| crystal | system | method | remark | result |
|---|---|---|---|---|
| an isolated pair of neutral Ge and Sr atoms | lowest electronic state found, relative to the separate atoms | scalar-relativistic r2SCAN | not checked against measurements | interaction energy at a separation of 1.3 Å 44.21 eV; interaction energy at a separation of 1.4 Å 29.67 eV; interaction energy at a separation of 1.5 Å 19.93 eV; interaction energy at a separation of 1.6 Å 13.39 eV; interaction energy at a separation of 1.8 Å 5.936 eV; interaction energy at a separation of 2 Å 2.482 eV |
| pair of neutral Ga atoms in vacuum | lowest electronic state found, relative to the separate atoms | scalar-relativistic Hartree-Fock | not checked against measurements | interaction energy at a separation of 1.2 Å 41.04 eV; interaction energy at a separation of 1.3 Å 26.82 eV; interaction energy at a separation of 1.4 Å 17.76 eV; interaction energy at a separation of 1.5 Å 11.79 eV; interaction energy at a separation of 1.6 Å 7.753 eV; interaction energy at a separation of 1.8 Å 3.093 eV |